C8H14N4O4 in P-1 | r²SCAN+rVV10 | electrons per atom (filled shells, C 2p) 2.5 | band centre from the valence band top (filled shells, C 2p) -5.02 eV | electrons per atom (filled shells, H 1s) 0.5 | band centre from the valence band top (filled shells, H 1s) -6.76 eV | electrons per atom (filled shells, O 2p) 4.8 | band centre from the valence band top (filled shells, O 2p) -3.53 eV